Computed values

According to DFT-PBEsol, P diffusion along the Σ13 (31-40)[0001] symmetric tilt grain boundary in hcp Ru (remark: the same calculation in r2SCAN missed its lab check) has a segregation energy from its most stable site in bulk Ru (negative if bound) of -2.23 eV.